DFT results

K1 Pb1 (space group R$\bar{3}$m); HSE06 with spin-orbit coupling; HSE06+SOC band gap: 0.12 eV; E$_{inv}$ (HSE06, negative for inverted bands): -2.67 eV; topological bandgap E$_{g}$,topo (HSE06): 0.00 eV
Ca4Bi2Te3I2 (space group P-3m1); HSE06 with spin-orbit coupling; HSE06+SOC band gap: 0.20 eV; topological bandgap E$_{g}$,topo (HSE06): 0.20 eV
BiTaMo2S6 (space group C2/m); HSE06 with spin-orbit coupling; HSE06+SOC band gap: 0.07 eV; topological bandgap E$_{g}$,topo (HSE06): 0.07 eV
Ba1 Mg1 Sn1 (space group P4/nmm); HSE06 with spin-orbit coupling; HSE06+SOC band gap: 0.00 eV; E$_{inv}$ (HSE06, negative for inverted bands): -0.04 eV; topological bandgap E$_{g}$,topo (HSE06): 0.00 eV
Bi2 Po4 Sr1 (space group R$\bar{3}$m); HSE06 with spin-orbit coupling; HSE06+SOC band gap: 0.00 eV; E$_{inv}$ (HSE06, negative for inverted bands): -0.66 eV; topological bandgap E$_{g}$,topo (HSE06): 0.00 eV
Ge1 Te1 Th1 (space group I4/mmm); HSE06 with spin-orbit coupling; HSE06+SOC band gap: 0.00 eV; E$_{inv}$ (HSE06, negative for inverted bands): -0.09 eV; topological bandgap E$_{g}$,topo (HSE06): 0.00 eV
Ba1 Ge2 Mg2 (space group I4/mmm); HSE06 with spin-orbit coupling; HSE06+SOC band gap: 0.00 eV; E$_{inv}$ (HSE06, negative for inverted bands): 0.13 eV
C1 Ca1 Sn1 Y2 (space group P4/mmm); HSE06 with spin-orbit coupling; HSE06+SOC band gap: 0.00 eV; topological bandgap E$_{g}$,topo (HSE06): 0.00 eV
Po3 Sn2 Tl2 (space group R$\bar{3}$m); HSE06 with spin-orbit coupling; HSE06+SOC band gap: 0.00 eV; E$_{inv}$ (HSE06, negative for inverted bands): -0.38 eV; topological bandgap E$_{g}$,topo (HSE06): 0.00 eV
Ba3 Sn2 Te2 (space group R$\bar{3}$m); HSE06 with spin-orbit coupling; HSE06+SOC band gap: 0.09 eV; E$_{inv}$ (HSE06, negative for inverted bands): -0.28 eV; topological bandgap E$_{g}$,topo (HSE06): 0.00 eV
Mg3 O1 Pb1 (space group Pm$\bar{3}$m); HSE06 with spin-orbit coupling; HSE06+SOC band gap: 0.00 eV; E$_{inv}$ (HSE06, negative for inverted bands): -0.75 eV; topological bandgap E$_{g}$,topo (HSE06): 0.00 eV
CsHgSb (space group P63/mmc); HSE06 with spin-orbit coupling; HSE06+SOC band gap: 0.36 eV; topological bandgap E$_{g}$,topo (HSE06): 0.36 eV
Au1 Li1 Po1 (space group P6$_{3}$/mmc); HSE06 with spin-orbit coupling; HSE06+SOC band gap: 0.00 eV; topological bandgap E$_{g}$,topo (HSE06): 0.00 eV
Bi2In2Te2Se3 (space group R-3m); HSE06 with spin-orbit coupling; HSE06+SOC band gap: 0.21 eV; E$_{inv}$ (HSE06, negative for inverted bands): -0.40 eV; topological bandgap E$_{g}$,topo (HSE06): 0.21 eV
Sb1 Te2 Tl1 (space group R$\bar{3}$m); HSE06 with spin-orbit coupling; HSE06+SOC band gap: 0.00 eV; E$_{inv}$ (HSE06, negative for inverted bands): -0.01 eV; topological bandgap E$_{g}$,topo (HSE06): 0.00 eV
Re1 S6 Sb1 Ta2 (space group C2/m); HSE06 with spin-orbit coupling; HSE06+SOC band gap: 0.24 eV; topological bandgap E$_{g}$,topo (HSE06): 0.24 eV
Au1 Ba1 Bi1 (space group P$\bar{6}$m2); HSE06 with spin-orbit coupling; HSE06+SOC band gap: 0.00 eV
Pd1 S6 Ta2 (space group C2/m); HSE06 with spin-orbit coupling; HSE06+SOC band gap: 0.21 eV; E$_{inv}$ (HSE06, negative for inverted bands): 0.75 eV; topological bandgap E$_{g}$,topo (HSE06): 0.00 eV
Sn2I (space group P-3m1); HSE06 with spin-orbit coupling; HSE06+SOC band gap: 0.00 eV; E$_{inv}$ (HSE06, negative for inverted bands): -0.20 eV; topological bandgap E$_{g}$,topo (HSE06): 0.00 eV
As1 Ge1 Se1 (space group P$\bar{3}$m1); HSE06 with spin-orbit coupling; HSE06+SOC band gap: 0.06 eV; E$_{inv}$ (HSE06, negative for inverted bands): -0.55 eV
Br1 In1 Po1 (space group Pmmn); HSE06 with spin-orbit coupling; HSE06+SOC band gap: 0.17 eV; E$_{inv}$ (HSE06, negative for inverted bands): 0.41 eV
I3 La1 Pb1 Sr2 (space group P4/mmm); HSE06 with spin-orbit coupling; HSE06+SOC band gap: 0.00 eV; topological bandgap E$_{g}$,topo (HSE06): 0.00 eV
Bi1 Mg1 Sb1 Sr1 (space group P4/nmm); HSE06 with spin-orbit coupling; HSE06+SOC band gap: 0.16 eV
Au1 Bi2 Li1 Na4 (space group P$\bar{6}$m2); HSE06 with spin-orbit coupling; HSE06+SOC band gap: 0.71 eV
Mg3 O1 Sn1 (space group Pm$\bar{3}$m); HSE06 with spin-orbit coupling; HSE06+SOC band gap: 0.00 eV; E$_{inv}$ (HSE06, negative for inverted bands): -0.79 eV
Cd1 Na2 Sn1 (space group P6$_{3}$/mmc); HSE06 with spin-orbit coupling; HSE06+SOC band gap: 0.00 eV; E$_{inv}$ (HSE06, negative for inverted bands): -0.02 eV; topological bandgap E$_{g}$,topo (HSE06): 0.00 eV
C1 Pb2 Sc2 Y2 (space group I4/mmm); HSE06 with spin-orbit coupling; HSE06+SOC band gap: 0.00 eV; topological bandgap E$_{g}$,topo (HSE06): 0.00 eV
Sn1 Te1 (space group R$\bar{3}$m); HSE06 with spin-orbit coupling; HSE06+SOC band gap: 0.00 eV; E$_{inv}$ (HSE06, negative for inverted bands): -0.40 eV; topological bandgap E$_{g}$,topo (HSE06): 0.00 eV
zinc-blende HgO; HSE06 with spin-orbit coupling; HSE06+SOC band gap: 0.15 eV; E$_{inv}$ (HSE06, negative for inverted bands): -1.09 eV